When atomic chlorine on the bare Mo(110) surface (coverage 0.89 per nm²) is calculated with RPBE, the shortest bond from adsorbate Cl to surface Mo is 2.52 Å. When As_S in free-standing monolayer 1T-ZrS$_2$ is calculated with HSE06 (remark: such values missed their lab check), the transition level above valence band (+2/+1) is 0.68 eV, the transition level below conduction band (+2/+1) is 1.38 eV, the transition level relative to the vacuum level (+2/+1) is -6.43 eV, the transition level above valence band (+1/-1) is 0.99 eV, the transition level below conduction band (+1/-1) is 1.06 eV and the transition level relative to the vacuum level (+1/-1) is -6.12 eV. When an N atom (in FN; bonded to F, and to Ir of the surface) of reacted NF3 (split into FN (on Ir) and 2 × F (on Ir)) on bare Ir(111) surface (coverage 0.98 per nm²) is calculated with RPBE ΔSCF on r2SCAN+rVV10 geometries (remark: its lab check passed, but had no case like this; other products may be lower), the core-level N 1s binding energy (from the Fermi level, calibrated to one measured line) is 398.18 eV. When Pd on W's site at the 1/2⟨111⟩ screw dislocation in W [Im-3m] (Burgers vector 1/2⟨111⟩, line along ⟨111⟩, one defect per 8.2 Å of line) is calculated with r2SCAN on PBEsol geometries (remark: this method missed its lab check), the binding energy to the dislocation (positive if they attract) is 1.22 eV. When an O atom (bonded to 3 In and 1 Zn; 3.40 Å from the defect) at an O vacancy (charge +2; the missing O was bonded to 3 In; nearest metals In at 2.1 Å, In at 2.3 Å, In at 2.5 Å, In at 2.9 Å and In at 3.4 Å) in non-crystalline In–Ga–Zn oxide with [In]:[Ga]:[Zn] = 10:1:1 is calculated with HSE06 on r2SCAN geometries (remark: such values missed their lab check; a learned potential made the glass), the quadrupole coupling C_Q of ¹⁷O is -2.97 MHz. When the reaction O-H* + HfCl4 → O-HfCl3* + HCl on α-cristobalite SiO$_2$(101) with 4.9 Q³ silanols per nm² (1.63 nm² cell) is calculated with ωB97M-V//r2SCAN+rVV10 (remark: r2SCAN+rVV10 missed its lab check on barriers; a higher saddle may lie on the way), the activation barrier (from the adsorbed state) is 0.53 eV and the transition-state energy (relative to the separated reactants) is -0.72 eV. We ran r2SCAN+rVV10 on the reaction RuCp2 → C10H9Ru* + H* (by C-H scission, with the H going to the surface's N; RuCp2 = bis(cyclopentadienyl)ruthenium) at a full inhibitor layer of bis(dimethylamino)dimethylsilane (bound by SiMe2(NMe2)2 → SiC4H12N* + C2H6N*; 1.1 per nm²) on bare TiN(100) (1.78 nm² cell) (remark: not checked against measurements) and found that its transition-state energy (relative to the separated reactants) is 0.90 eV, its shift of the transition-state energy by the inhibitor (inhibited less uninhibited surface, each at its best site) is 0.67 eV and its reaction energy (from the separated reactants to the adsorbed products) is 0.56 eV. We ran HSE06 ΔSCF on r2SCAN geometries on an O atom (neighbours Zn at 1.86 Å (which has 4 O), In at 2.06 Å (6 O), In at 2.09 Å (6 O)) in amorphous InGaZnO4 (cooled at 3 K/ps) (defect-free, quenched sample 1) (remark: not checked against measurements; a learned potential made the glass) and found that its core-level O 1s binding-energy shift (relative to its element's mean in the defect-free film) is -0.59 eV.